Simulation summary

Q: What does r²SCAN+rVV10 give for a (001)-oriented surface of monoclinic Ni2Pt4Fe3 (C2/m) (film thickness 7.6 Å)?
A: The net magnetic moment is 1.49 μB per atom.